Relaxed structures from a DFT study of Cd on B's site in Al7BN8 (Cm)

They can include metastable forms and reference structures, such as a clean host or a free molecule. Learned potentials proposed many of the starting structures, and made any amorphous part.

A periodic cell (Al105B14CdN120, atomic moments summing to 0.7 μB), relaxed in r2SCAN:
240
Lattice="9.7746 -9.1373 5.2844 -9.7746 -9.1373 -5.2844 4.8652 -9.1373 -10.5552" pbc="T T T"
N -1.713 -20.13 -13.334
N -1.714 -16.419 -13.335
Al -4.918 -16.667 -13.176
Al 0.043 -22.874 -13.126
Al 0.043 -13.676 -13.126
N 0.839 -21.358 -12.272
Cd -2.308 -18.275 -12.32
N 0.532 -18.275 -12.271
N -4.25 -15.216 -12.274
N 0.839 -15.192 -12.273
Al -2.404 -15.101 -12.27
N 2.98 -21.33 -10.669
N 2.98 -15.22 -10.669
N -1.923 -12.174 -10.67
Al -4.912 -15.227 -10.556
Al -0.029 -12.18 -10.552
N 3.116 -24.365 -10.531
Al 0.112 -21.324 -10.527
Al 4.871 -21.324 -10.548
Al 0.023 -18.274 -10.451
N 3.094 -18.275 -10.534
N -1.774 -15.232 -10.531
Al 0.112 -15.226 -10.527
Al 4.871 -15.226 -10.548
N 3.116 -12.185 -10.531
Al 4.864 -9.138 -10.546
N -1.812 -18.275 -10.183
Al 2.455 -10.697 -9.66
N 5.483 -25.904 -9.637
Al 2.474 -22.876 -9.64
N 5.489 -22.822 -9.629
N 0.634 -19.805 -9.608
Al 2.499 -19.781 -9.631
N 5.471 -19.819 -9.629
Al 2.499 -16.769 -9.631
N -4.302 -16.719 -9.62
N 0.634 -16.745 -9.608
N 5.472 -16.731 -9.628
N -4.283 -13.733 -9.641
Al -2.401 -13.726 -9.636
N 0.594 -13.674 -9.631
Al 2.475 -13.675 -9.639
N 5.488 -13.729 -9.628
N 0.586 -10.682 -9.637
N 5.484 -10.646 -9.637
Al -2.413 -16.671 -9.529
Al 4.936 -22.835 -7.854
Al -4.821 -13.698 -7.862
Al 0.055 -13.719 -7.852
Al 4.936 -13.716 -7.853
Al -4.821 -10.671 -7.864
Al 4.857 -10.747 -7.892
Al 0.064 -10.648 -7.854
N 3.02 -22.963 -7.797
N 7.9 -22.612 -7.78
N 7.907 -19.898 -7.794
Al 0.061 -19.822 -7.837
Al 4.941 -19.78 -7.846
Al 9.822 -19.801 -7.846
N 3.029 -19.671 -7.788
N 3.028 -16.879 -7.788
Al 4.941 -16.77 -7.846
Al 0.061 -16.729 -7.837
N 7.906 -16.652 -7.794
Al 9.822 -16.749 -7.846
N 7.9 -13.939 -7.78
N -1.855 -13.825 -7.793
N 3.02 -13.588 -7.796
N -6.736 -10.784 -7.814
N 2.968 -10.821 -7.81
N -1.852 -10.533 -7.798
N 2.967 -7.455 -7.81
N -1.861 -16.574 -7.715
N 0.649 -21.33 -6.976
Al 2.487 -21.318 -6.974
N 5.686 -21.308 -7.01
B 7.333 -21.296 -7.012
N 10.417 -21.308 -6.981
N 0.802 -18.275 -7.009
B 2.442 -18.275 -6.992
N 5.529 -18.275 -6.982
Al 7.367 -18.276 -6.969
N 10.581 -18.275 -7.002
B 7.333 -15.255 -7.011
N -4.079 -15.225 -7.002
B -2.434 -15.234 -6.963
N 0.649 -15.221 -6.976
Al 2.487 -15.233 -6.973
N 5.686 -15.243 -7.01
N 10.417 -15.242 -6.98
Al 7.371 -12.312 -6.986
B -7.313 -12.211 -7.016
N -4.23 -12.185 -7.009
Al -2.392 -12.182 -6.983
N 0.8 -12.189 -7.008
B 2.42 -12.193 -6.997
N 5.525 -12.198 -6.99
N -4.067 -9.137 -7.027
B -2.431 -9.137 -7.007
N 0.664 -9.138 -6.996
Al 2.509 -9.138 -6.98
N 5.219 -9.138 -7.011
N -6.79 -12.225 -5.487
N 2.968 -18.275 -5.399
N 12.735 -18.275 -5.38
N -1.919 -15.216 -5.365
N 7.851 -15.239 -5.385
N 2.961 -12.18 -5.399
N -1.882 -9.138 -5.418
N 2.961 -6.095 -5.399
N 3.13 -21.321 -5.252
Al 5.007 -21.318 -5.252
Al 4.868 -18.275 -5.269
Al 9.874 -18.275 -5.251
Al -0.018 -15.226 -5.263
N 3.13 -15.229 -5.252
Al 5.007 -15.232 -5.252
Al 9.745 -15.234 -5.268
Al -4.888 -12.182 -5.294
N -1.752 -12.191 -5.258
Al 0.116 -12.192 -5.253
Al 4.863 -12.186 -5.271
N -6.636 -9.138 -5.254
Al -4.744 -9.138 -5.266
Al 0.006 -9.138 -5.282
Al 0.115 -6.084 -5.253
Al 0.119 -18.275 -5.247
N 8.003 -18.275 -5.245
N 8 -12.181 -5.247
N 3.057 -9.138 -5.218
Al 4.921 -9.138 -5.17
Al -7.27 -10.705 -4.462
Al -7.271 -7.571 -4.463
N 0.606 -19.824 -4.353
Al 2.488 -19.83 -4.366
N 5.49 -19.771 -4.354
Al 7.37 -19.764 -4.356
Al -2.397 -16.781 -4.353
N 5.49 -16.778 -4.354
Al 7.369 -16.786 -4.355
N 0.607 -16.726 -4.353
Al 2.489 -16.72 -4.365
N 10.36 -16.731 -4.352
Al 12.23 -16.716 -4.376
Al -2.406 -13.664 -4.353
N 0.61 -13.731 -4.353
Al 2.487 -13.737 -4.371
N 5.491 -13.68 -4.356
Al 7.373 -13.686 -4.352
N -4.22 -10.685 -4.404
Al -2.36 -10.685 -4.389
N -4.221 -7.59 -4.404
Al -2.361 -7.591 -4.389
N 0.61 -4.545 -4.353
Al 2.487 -4.537 -4.37
N -4.293 -13.675 -4.349
N 10.368 -13.738 -4.347
N 5.473 -10.694 -4.335
N 0.584 -10.643 -4.346
Al 2.459 -10.644 -4.344
N 0.584 -7.633 -4.346
Al 2.459 -7.63 -4.345
Al 7.361 -10.741 -4.245
Al 0.074 -16.763 -2.575
Al 9.839 -16.765 -2.569
Al 4.954 -16.741 -2.58
Al 0.07 -13.692 -2.58
Al 4.953 -13.713 -2.577
Al 9.829 -13.694 -2.568
Al -4.74 -10.739 -2.633
Al 0.05 -10.668 -2.566
Al 4.938 -10.654 -2.552
Al 0.049 -7.608 -2.566
Al 4.938 -7.62 -2.552
Al -4.741 -7.537 -2.633
Al 0.07 -4.584 -2.58
N -1.845 -16.88 -2.512
N 7.922 -16.879 -2.514
N 3.038 -16.628 -2.53
N 3.035 -13.813 -2.539
N -1.843 -13.583 -2.515
N 7.918 -13.587 -2.509
N -1.872 -10.776 -2.518
N 3.025 -10.534 -2.511
N 3.025 -7.741 -2.511
N -1.872 -7.5 -2.519
N -1.843 -4.692 -2.515
N 3.035 -4.462 -2.539
N 7.914 -10.837 -2.43
N 0.661 -18.275 -1.707
Al 2.505 -18.275 -1.71
Al -2.384 -15.231 -1.703
N 0.817 -15.223 -1.743
B 2.462 -15.201 -1.732
N 5.544 -15.226 -1.725
Al 7.383 -15.23 -1.699
N 10.574 -15.224 -1.724
B 12.194 -15.219 -1.713
B -2.426 -12.213 -1.701
N 0.652 -12.18 -1.713
Al 2.493 -12.182 -1.7
N 5.695 -12.187 -1.717
B 7.341 -12.178 -1.679
Al -2.433 -9.137 -1.699
N 0.812 -9.138 -1.73
B 2.445 -9.137 -1.708
N 5.539 -9.137 -1.706
Al 7.381 -9.137 -1.678
B -2.426 -6.062 -1.701
N 0.652 -6.095 -1.712
Al 2.493 -6.093 -1.7
N 0.817 -3.053 -1.744
Al -2.384 -3.043 -1.703
N 2.984 -15.188 -0.203
N 7.856 -12.196 -0.081
N 2.976 -9.138 -0.117
Al 0.126 -15.219 0.012
Al 4.886 -15.231 -0.01
N 8.022 -15.221 0.026
N 3.13 -12.173 0.026
Al 5.006 -12.184 0.035
Al 9.756 -12.188 0.021
Al 0.115 -9.137 0.023
Al 4.878 -9.138 0.013
N 8.016 -9.137 0.048
N 3.129 -6.102 0.026
Al 5.006 -6.091 0.034
Al 0.127 -3.057 0.012
Al 2.505 -13.667 0.914
N 5.482 -13.738 0.935
Al 7.369 -13.748 0.931
Al 2.49 -10.685 0.919
N 5.496 -10.635 0.931
Al 7.378 -10.631 0.931
Al 2.491 -7.59 0.919
N 5.495 -7.64 0.932
Al 2.505 -4.609 0.914
Al 9.848 -10.649 2.71
N 7.93 -10.532 2.772
B 7.345 -9.138 3.567

A periodic cell (Al105B14CdN120, charge -3), relaxed in r2SCAN:
240
Lattice="9.7746 -9.1373 5.2844 -9.7746 -9.1373 -5.2844 4.8652 -9.1373 -10.5552" pbc="T T T"
Al -4.907 -18.266 -15.821
N -1.692 -20.096 -13.309
N -1.684 -16.408 -13.33
Al -4.941 -16.683 -13.156
Al 0.039 -22.862 -13.146
Al 0.053 -13.691 -13.128
N 0.842 -21.351 -12.287
N 0.583 -18.27 -12.274
Cd -2.397 -18.25 -12.299
N -4.26 -15.22 -12.258
N 0.861 -15.197 -12.277
Al -2.415 -15.118 -12.261
N 2.986 -21.326 -10.693
N 3.013 -15.221 -10.679
N -1.906 -12.177 -10.671
N 3.112 -24.361 -10.563
Al -0.016 -12.186 -10.56
Al 0.108 -21.314 -10.546
Al 4.875 -21.336 -10.546
Al 0.041 -18.274 -10.466
N 3.107 -18.282 -10.53
Al -4.982 -15.237 -10.509
N -1.759 -15.234 -10.528
Al 0.121 -15.231 -10.535
N 3.112 -12.18 -10.532
N -1.767 -18.276 -10.18
Al 2.471 -22.865 -9.673
N -4.269 -13.719 -9.653
Al 2.494 -13.682 -9.65
Al 2.453 -10.697 -9.651
N 5.486 -25.894 -9.633
N 5.499 -22.831 -9.629
N 0.65 -19.812 -9.615
Al 2.508 -19.787 -9.631
N 5.47 -19.837 -9.618
N -4.284 -16.75 -9.645
Al 2.522 -16.767 -9.64
N 0.663 -16.741 -9.616
N 5.485 -16.733 -9.642
Al -2.408 -13.735 -9.637
N 0.614 -13.678 -9.64
N 5.498 -13.724 -9.644
N 0.582 -10.681 -9.648
N 5.476 -10.633 -9.623
Al -2.418 -16.69 -9.543
N 3.021 -22.924 -7.871
Al 9.833 -19.809 -7.859
Al 4.955 -16.768 -7.862
Al 0.068 -16.73 -7.853
Al 9.821 -16.746 -7.868
Al -4.915 -13.757 -7.893
Al 0.064 -13.722 -7.862
Al 4.946 -13.706 -7.871
Al -4.824 -10.677 -7.867
Al 4.839 -10.711 -7.87
Al 0.075 -10.643 -7.855
N 2.945 -7.451 -7.883
Al 4.931 -22.849 -7.849
N 7.909 -22.619 -7.77
N 7.919 -19.909 -7.785
Al 0.061 -19.822 -7.848
Al 4.939 -19.792 -7.839
N 3.03 -19.673 -7.78
N 3.046 -16.881 -7.795
N 7.907 -16.644 -7.818
N 7.898 -13.932 -7.803
N -1.835 -13.82 -7.804
N 3.031 -13.602 -7.811
N 2.95 -10.839 -7.809
N -6.729 -10.701 -7.815
N -1.846 -10.532 -7.807
N -1.842 -16.57 -7.727
N 0.651 -21.328 -6.987
Al 2.494 -21.342 -6.963
N 5.692 -21.312 -7.008
B 7.342 -21.303 -7.001
N 10.432 -21.314 -6.991
N 0.811 -18.277 -7.019
B 2.451 -18.287 -6.995
N 5.534 -18.275 -6.992
Al 7.371 -18.273 -6.989
N 10.577 -18.275 -7.018
N -4.032 -15.226 -6.997
B -2.434 -15.237 -6.976
N 0.663 -15.224 -6.983
Al 2.501 -15.236 -6.983
N 5.69 -15.24 -7.023
B 7.335 -15.248 -7.035
N 10.414 -15.237 -7.003
Al 7.375 -12.289 -7.006
B -7.314 -12.154 -6.99
N -4.243 -12.209 -7.029
Al -2.407 -12.192 -7
N 0.798 -12.194 -7.017
B 2.418 -12.168 -7.016
N 5.526 -12.192 -7.002
N -4.054 -9.138 -7.029
B -2.417 -9.139 -7.008
N 0.685 -9.134 -7.01
Al 2.558 -9.109 -6.96
N 5.167 -9.133 -7.02
N 2.92 -6.093 -5.619
N 2.972 -18.283 -5.404
N 12.734 -18.28 -5.4
N -1.897 -15.219 -5.359
N 7.849 -15.236 -5.396
N -6.796 -12.17 -5.441
N 2.962 -12.168 -5.406
N -1.853 -9.136 -5.428
Al 4.995 -21.327 -5.25
Al 0.124 -18.28 -5.259
Al 4.87 -18.28 -5.276
N 8 -18.276 -5.262
Al 9.871 -18.279 -5.268
Al -0.006 -15.228 -5.27
N 3.134 -15.23 -5.256
Al 5.011 -15.229 -5.264
Al 9.742 -15.226 -5.289
Al -4.894 -12.175 -5.309
N -1.751 -12.195 -5.274
Al 0.118 -12.192 -5.263
Al 4.864 -12.172 -5.282
N 7.999 -12.179 -5.256
Al -4.736 -9.134 -5.268
Al 0.055 -9.123 -5.283
Al 0.156 -6.083 -5.27
N 3.124 -21.361 -5.235
N -6.629 -9.119 -5.241
N 3.019 -9.092 -5.168
Al 4.876 -9.131 -5.208
Al 2.497 -19.856 -4.355
N 0.609 -19.82 -4.353
N 5.496 -19.77 -4.362
Al 7.373 -19.77 -4.363
Al -2.396 -16.782 -4.37
N 5.492 -16.777 -4.364
Al 7.375 -16.787 -4.367
N 0.616 -16.732 -4.358
Al 2.498 -16.727 -4.368
N 10.348 -16.73 -4.387
Al 12.222 -16.716 -4.405
N -4.29 -13.675 -4.363
Al -2.406 -13.666 -4.37
N 0.62 -13.732 -4.36
Al 2.498 -13.727 -4.378
N 5.49 -13.678 -4.365
Al 7.373 -13.679 -4.364
N 10.363 -13.731 -4.374
Al -7.269 -10.677 -4.42
N -4.205 -10.681 -4.413
Al -2.345 -10.682 -4.402
Al -7.265 -7.562 -4.438
N -4.189 -7.592 -4.407
Al -2.323 -7.589 -4.39
N 0.631 -4.55 -4.358
N 0.581 -10.652 -4.347
N 5.473 -10.686 -4.349
Al 7.36 -10.72 -4.265
Al 2.46 -10.617 -4.329
N 0.602 -7.621 -4.348
Al 2.526 -7.499 -4.26
Al 2.552 -4.675 -4.299
Al 0.074 -16.759 -2.58
Al 9.848 -16.77 -2.59
Al 4.965 -16.742 -2.582
Al 0.072 -13.7 -2.588
Al 4.961 -13.711 -2.582
Al 9.826 -13.687 -2.589
Al -4.736 -10.715 -2.635
Al 0.051 -10.689 -2.568
Al 4.932 -10.642 -2.566
Al 0.101 -7.613 -2.569
Al 4.842 -7.564 -2.598
Al -4.729 -7.547 -2.633
Al 0.119 -4.577 -2.582
N -1.844 -16.88 -2.529
N 7.927 -16.881 -2.531
N 3.047 -16.611 -2.53
N 3.043 -13.837 -2.542
N -1.84 -13.584 -2.535
N 7.913 -13.577 -2.523
N -1.863 -10.786 -2.529
N 3.028 -10.618 -2.503
N -1.837 -7.498 -2.519
N -1.818 -4.691 -2.519
N 7.912 -10.836 -2.442
N 2.968 -7.968 -2.393
N 2.977 -4.237 -2.448
Al 2.582 -6.098 -1.902
N 10.536 -15.219 -1.776
B 12.187 -15.233 -1.79
N 0.661 -18.257 -1.702
Al 2.509 -18.244 -1.698
Al -2.386 -15.229 -1.728
N 0.819 -15.224 -1.747
B 2.479 -15.205 -1.741
N 5.559 -15.225 -1.729
Al 7.403 -15.23 -1.705
B -2.422 -12.2 -1.718
N 0.654 -12.202 -1.709
Al 2.497 -12.219 -1.694
N 5.7 -12.185 -1.722
B 7.345 -12.174 -1.691
N 0.78 -9.185 -1.713
B 2.44 -9.2 -1.685
Al -2.404 -9.136 -1.705
N 5.528 -9.114 -1.729
Al 7.366 -9.121 -1.703
B -2.398 -6.068 -1.708
N 0.698 -6.094 -1.733
Al -2.364 -3.047 -1.71
N 0.784 -3.01 -1.726
N 2.998 -15.193 -0.201
N 7.875 -12.196 -0.087
N 2.977 -9.187 -0.061
N 3.137 -6.099 -0.051
Al 0.125 -15.223 0.01
Al 4.903 -15.236 -0.007
N 8.041 -15.216 0.016
N 3.135 -12.194 0.036
Al 5.013 -12.188 0.03
Al 9.788 -12.201 0.023
Al 0.122 -9.152 0.029
Al 4.873 -9.141 -0.009
N 8.02 -9.136 0.027
Al 0.049 -6.088 -0.025
Al 5.005 -6.092 0.006
Al 0.125 -3.038 0.02
Al 2.512 -13.685 0.926
N 5.502 -13.739 0.932
Al 7.398 -13.748 0.929
Al 2.492 -10.71 0.94
N 5.509 -10.639 0.921
Al 7.39 -10.631 0.914
Al 2.506 -7.584 0.866
N 5.498 -7.642 0.917
Al 2.518 -4.609 0.86
Al 9.849 -10.633 2.712
N 7.929 -10.523 2.761
B 7.347 -9.145 3.557

A periodic cell (Al105B14CdN120, charge -2, atomic moments summing to 0.4 μB), relaxed in r2SCAN with forces of up to 0.10 eV/Å left:
240
Lattice="9.7746 -9.1373 5.2844 -9.7746 -9.1373 -5.2844 4.8652 -9.1373 -10.5552" pbc="T T T"
N -1.695 -20.12 -13.316
N -1.692 -16.42 -13.326
Al -4.939 -16.694 -13.15
Al 0.037 -22.869 -13.13
Al 0.045 -13.696 -13.12
N 0.84 -21.36 -12.274
Cd -2.394 -18.27 -12.303
N 0.573 -18.28 -12.266
N -4.259 -15.226 -12.259
N 0.852 -15.204 -12.269
Al -2.412 -15.126 -12.26
N 2.982 -21.337 -10.674
N 2.999 -15.229 -10.669
N -1.917 -12.183 -10.662
Al -0.026 -12.193 -10.551
N 3.109 -24.368 -10.544
Al 0.107 -21.324 -10.533
Al 4.871 -21.337 -10.54
Al 0.031 -18.279 -10.459
N 3.106 -18.288 -10.525
Al -4.947 -15.243 -10.524
N -1.769 -15.239 -10.522
Al 0.113 -15.238 -10.527
N 3.111 -12.19 -10.528
Al 4.865 -9.14 -10.53
N -1.779 -18.282 -10.177
N 5.48 -25.904 -9.627
Al 2.469 -22.877 -9.65
N 5.492 -22.833 -9.623
N 0.643 -19.816 -9.607
Al 2.502 -19.791 -9.626
N 5.472 -19.837 -9.616
Al 2.512 -16.778 -9.633
N -4.296 -16.749 -9.629
N 0.654 -16.748 -9.607
N 5.48 -16.741 -9.63
N -4.28 -13.731 -9.641
Al -2.408 -13.74 -9.63
N 0.603 -13.686 -9.631
Al 2.484 -13.686 -9.642
N 5.492 -13.733 -9.63
N 0.579 -10.691 -9.639
Al 2.451 -10.707 -9.647
N 5.475 -10.648 -9.621
Al -2.417 -16.696 -9.537
Al 9.82 -16.753 -7.851
Al -4.871 -13.74 -7.871
Al 0.057 -13.73 -7.853
Al 4.939 -13.715 -7.856
Al -4.824 -10.682 -7.858
Al 4.84 -10.723 -7.865
N 3.016 -22.946 -7.83
Al 4.929 -22.853 -7.844
N 7.901 -22.624 -7.767
N 7.912 -19.911 -7.782
Al 0.056 -19.827 -7.841
Al 4.94 -19.794 -7.836
Al 9.827 -19.813 -7.847
N 3.03 -19.677 -7.779
N 3.038 -16.889 -7.786
Al 4.948 -16.776 -7.85
Al 0.063 -16.736 -7.844
N 7.906 -16.656 -7.802
N 7.895 -13.943 -7.786
N -1.847 -13.829 -7.792
N 3.024 -13.607 -7.803
N 2.948 -10.852 -7.805
N -6.735 -10.749 -7.809
Al 0.072 -10.652 -7.849
N -1.849 -10.539 -7.796
N 2.945 -7.444 -7.842
N -1.853 -16.578 -7.717
N 0.645 -21.334 -6.977
Al 2.487 -21.334 -6.965
N 5.687 -21.318 -7.004
B 7.336 -21.31 -6.998
N 10.422 -21.32 -6.982
N 0.805 -18.282 -7.01
B 2.446 -18.288 -6.99
N 5.531 -18.282 -6.982
Al 7.368 -18.282 -6.974
N 10.575 -18.281 -7.004
B 7.331 -15.257 -7.019
N -4.052 -15.234 -6.987
B -2.434 -15.245 -6.964
N 0.656 -15.231 -6.974
Al 2.493 -15.242 -6.975
N 5.685 -15.248 -7.01
N 10.412 -15.244 -6.988
Al 7.371 -12.299 -6.994
B -7.316 -12.194 -6.999
N -4.24 -12.207 -7.012
Al -2.401 -12.194 -6.986
N 0.791 -12.201 -7.008
B 2.412 -12.182 -7.01
N 5.523 -12.201 -6.991
N -4.061 -9.145 -7.022
B -2.422 -9.145 -7
N 0.683 -9.144 -7
Al 2.555 -9.131 -6.963
N 5.168 -9.142 -7.015
N -6.796 -12.201 -5.456
N 2.935 -6.103 -5.508
N 2.97 -18.285 -5.395
N 12.731 -18.283 -5.383
N -1.909 -15.226 -5.353
N 7.847 -15.244 -5.387
N 2.96 -12.181 -5.396
N -1.864 -9.143 -5.418
Al 0.118 -18.284 -5.25
Al 4.869 -18.285 -5.267
Al 9.87 -18.285 -5.253
Al -0.013 -15.235 -5.262
Al 5.006 -15.238 -5.252
Al 9.74 -15.235 -5.274
Al -4.894 -12.183 -5.293
N -1.755 -12.201 -5.26
Al 0.115 -12.2 -5.253
Al 4.862 -12.182 -5.272
Al -4.743 -9.143 -5.261
Al 0.037 -9.139 -5.279
Al 0.133 -6.09 -5.256
N 3.124 -21.345 -5.239
Al 5 -21.329 -5.246
N 7.999 -18.283 -5.248
N 3.129 -15.237 -5.249
N 7.997 -12.189 -5.247
N -6.636 -9.134 -5.239
N 3.024 -9.124 -5.174
Al 4.884 -9.144 -5.203
Al 2.49 -19.847 -4.354
N 5.492 -19.778 -4.352
Al 7.371 -19.775 -4.352
Al -2.398 -16.791 -4.356
N 5.49 -16.786 -4.354
Al 7.372 -16.793 -4.356
Al 2.49 -16.73 -4.361
N 10.349 -16.736 -4.368
Al 12.222 -16.719 -4.38
Al -2.407 -13.672 -4.356
N 0.614 -13.74 -4.351
Al 2.492 -13.738 -4.371
N 5.487 -13.686 -4.356
Al 7.368 -13.688 -4.355
N 10.361 -13.741 -4.356
Al -7.272 -10.697 -4.427
N -4.21 -10.688 -4.404
Al -2.351 -10.689 -4.388
Al -7.271 -7.574 -4.435
N -4.203 -7.599 -4.401
Al -2.34 -7.598 -4.381
N 0.62 -4.553 -4.35
N 0.605 -19.827 -4.347
N 0.608 -16.737 -4.349
N -4.293 -13.681 -4.35
N 0.577 -10.658 -4.339
N 5.47 -10.694 -4.338
Al 7.359 -10.731 -4.259
Al 2.454 -10.64 -4.328
N 0.591 -7.633 -4.34
Al 2.488 -7.583 -4.294
Al 2.518 -4.604 -4.336
Al 0.071 -16.769 -2.57
Al 9.847 -16.777 -2.574
Al 4.959 -16.749 -2.575
Al 0.07 -13.704 -2.578
Al 4.956 -13.719 -2.575
Al 9.825 -13.697 -2.573
Al -4.741 -10.727 -2.627
Al 0.049 -10.69 -2.561
Al 4.932 -10.653 -2.558
Al -4.737 -7.556 -2.625
Al 0.075 -7.619 -2.561
Al 4.887 -7.598 -2.573
Al 0.093 -4.587 -2.575
N -1.848 -16.886 -2.513
N 7.925 -16.889 -2.519
N 3.041 -16.629 -2.524
N 3.038 -13.835 -2.536
N -1.842 -13.591 -2.521
N 7.914 -13.593 -2.514
N -1.864 -10.791 -2.517
N 3.023 -10.589 -2.497
N -1.849 -7.507 -2.511
N -1.831 -4.699 -2.512
N 2.997 -4.336 -2.479
N 7.907 -10.845 -2.435
N 2.988 -7.891 -2.429
B 12.185 -15.24 -1.75
Al 2.543 -6.107 -1.79
N 0.659 -18.272 -1.696
Al 2.506 -18.269 -1.695
Al -2.389 -15.235 -1.711
N 0.814 -15.23 -1.739
B 2.468 -15.212 -1.731
N 5.55 -15.233 -1.721
Al 7.393 -15.239 -1.696
N 10.549 -15.228 -1.745
B -2.426 -12.212 -1.703
N 0.654 -12.201 -1.703
Al 2.496 -12.211 -1.69
N 5.695 -12.191 -1.715
B 7.339 -12.179 -1.682
N 0.792 -9.173 -1.715
B 2.439 -9.178 -1.693
Al -2.415 -9.146 -1.695
N 5.53 -9.131 -1.713
Al 7.371 -9.135 -1.69
B -2.412 -6.076 -1.699
N 0.68 -6.103 -1.719
Al -2.375 -3.053 -1.702
N 0.796 -3.038 -1.728
N 2.988 -15.199 -0.197
N 7.863 -12.202 -0.079
N 2.974 -9.175 -0.08
Al 0.121 -15.229 0.019
Al 4.892 -15.243 -0.001
N 8.029 -15.225 0.027
N 3.131 -12.194 0.039
Al 5.008 -12.193 0.037
Al 9.769 -12.2 0.027
Al 0.12 -9.154 0.032
Al 4.873 -9.146 0.006
N 8.014 -9.144 0.04
Al 0.03 -6.096 -0.004
N 3.135 -6.107 -0.006
Al 5.007 -6.099 0.03
Al 0.124 -3.052 0.023
Al 7.381 -13.755 0.936
Al 2.507 -13.686 0.928
N 5.489 -13.746 0.939
Al 2.492 -10.707 0.937
N 5.501 -10.643 0.932
Al 7.382 -10.637 0.928
Al 2.499 -7.596 0.897
N 5.496 -7.65 0.932
Al 2.51 -4.613 0.892
Al 9.847 -10.648 2.719
N 7.927 -10.534 2.772
B 7.343 -9.148 3.57

A periodic cell (Al42B5CdN48, charge -1), relaxed in HSE06:
96
Lattice="9.7657 0 0.0055 4.8829 -9.1373 0.0027 -0.0177 0 -10.5579" pbc="T T T"
Al 5.006 -6.079 -10.54
N 12.901 -6.086 -10.536
N 8.018 -3.051 -10.539
Al 9.889 -3.059 -10.537
Al 0.009 0 -10.55
N 3.117 0 -10.522
Al 5.003 0 -10.544
Al 7.376 -7.57 -9.71
N 10.411 -7.592 -9.689
Al 12.261 -7.585 -9.673
Al 2.494 -1.568 -9.713
Al 7.379 -1.553 -9.676
N 5.529 -1.546 -9.692
N 5.484 -7.625 -9.633
Al 2.486 -4.614 -9.635
N 10.365 -4.601 -9.621
N 5.482 -4.537 -9.623
Al 7.368 -4.523 -9.632
N 10.367 -1.512 -9.63
N 8.088 -7.301 -8.046
N 3.206 -1.838 -8.049
Al 4.844 -7.571 -7.87
Al 9.911 -7.558 -7.898
Al 5.029 -1.58 -7.901
Al 9.728 -1.567 -7.868
N 12.71 -7.466 -7.811
N 3.023 -4.786 -7.785
Al 4.933 -4.582 -7.846
Al 9.816 -4.556 -7.844
N 7.905 -4.352 -7.782
N 7.828 -1.671 -7.814
N 5.536 -6.098 -6.999
N 10.605 -6.061 -6.99
B 12.206 -6.095 -7.013
Al 7.382 -5.992 -6.999
Al 2.5 -3.147 -7.002
N 5.722 -3.077 -6.992
B 7.323 -3.044 -7.015
N 10.42 -3.039 -6.997
N 0.338 0 -7.021
Cd 2.522 -0.002 -7.035
N 5.48 -0.001 -6.99
Al 7.382 -0.001 -6.967
N 12.758 -6.1 -5.391
N 7.876 -3.038 -5.394
Al 4.885 -6.101 -5.278
N 8.002 -6.093 -5.253
Al 9.886 -6.088 -5.252
N 3.12 -3.045 -5.257
Al 5.004 -3.05 -5.255
Al 9.768 -3.037 -5.276
Al 0.021 0 -5.223
Al 4.936 0 -5.188
N 7.918 0 -5.198
N 3.117 0 -4.917
Al 2.5 -4.551 -4.375
N 5.5 -4.6 -4.362
Al 7.382 -4.587 -4.372
N 10.383 -4.538 -4.359
N 5.481 -7.596 -4.342
Al 7.376 -7.552 -4.268
N 10.404 -7.595 -4.323
Al 12.258 -7.622 -4.331
Al 2.493 -1.586 -4.271
N 5.522 -1.543 -4.326
Al 7.375 -1.516 -4.334
N 10.365 -1.542 -4.34
Al 4.96 -7.623 -2.562
Al 9.839 -7.587 -2.562
Al 4.962 -4.562 -2.586
Al 9.844 -4.575 -2.584
Al 4.957 -1.55 -2.566
Al 9.844 -1.515 -2.559
N 12.812 -7.748 -2.491
N 7.929 -4.678 -2.537
N 3.047 -4.46 -2.54
N 3.038 -1.71 -2.452
N 7.931 -1.39 -2.494
N 7.921 -7.428 -2.449
N 5.71 -6.082 -1.735
B 7.359 -6.07 -1.708
N 10.438 -6.076 -1.708
Al 12.275 -6.088 -1.698
B 2.477 -3.068 -1.711
N 5.555 -3.061 -1.711
N 10.593 -3.055 -1.733
Al 7.393 -3.05 -1.701
N 0.681 0 -1.713
Al 2.521 0 -1.705
N 5.711 0 -1.745
B 7.354 0 -1.716
N 7.862 -6.037 -0.176
N 2.98 -3.101 -0.18
N 7.897 0 -0.132
Al 9.762 -6.088 0.003
Al 4.88 -3.05 0
